Computed values

- interface between bcc Mo(110) and C40-type NbSi<sub>2</sub>(0001), written bottom/top, 11:4 surface unit cells matched, mismatch strain up to 2.4%, each crystal twisted by 11° from the previous one (close-packed rows): PBEsol + Landauer transport (remark: the same calculation in r2SCAN missed its lab check on sharp joins of pure metals; an idealized interface) specific resistance 2.13 fΩ m², R̄ (incident from bottom Mo) 78.6 %, R̄ for electrons incident from the upper NbSi<sub>2</sub> 29.9 %, Landauer conductance per unit area 0.2542 ×10¹⁵ S/m²
- bare WC(0001), ending in W, HfCl4 adsorbed, 0.88 nm² cell: RPBE//r²SCAN+rVV10 (remark: not checked against measurements; a lower, reacted state exists; the adsorbed molecule has a nearly broken bond) ΔE<sub>ads</sub> for the molecularly adsorbed state (negative = stable) -0.66 eV